DFT results

Q: What does PET-OMAD-S (machine-learned potential) give for monoclinic TiMo [#12]?
A: The bulk modulus is 165 GPa.

Q: What does MACE-MPA-0 (machine-learned potential) give for tetragonal GdCu2O4 [#88]?
A: The bulk modulus is 149 GPa.